[DFT (PBEsol)] TiTaSi4 in F222: D(E) averaged from about 0.2 eV below to about 0.2 eV above EF = 0.260 states/eV per atom
[r2SCAN meta-GGA] tetragonal Ti2HfCN2 in I4/mmm, no. 139, (110) surface, slab thickness = 4.4 Å: work function φ = 2.59 eV